Calculated properties

formula & space group & system & theory & average outward relaxation of the first-neighbor shell around the defect [Å] & displacement d_max of the most displaced host atom [Å] \\
\hline
intermetallic Sc5Au4In & P4/mmm & neutral Sc_In, 40-atom cell & r2SCAN & 0.009 & 0.353 \\